crystal & space group & method & remark & energy of mixing from Pb2GeTe3 and Pb2GeSe3 in the Immm structure [meV/atom] \\
\hline
Pb$_{2}$GeTeSe$_{2}$ & C2/m & WC & doubtful: it includes the strain energy of another functional's geometry & 3.558 \\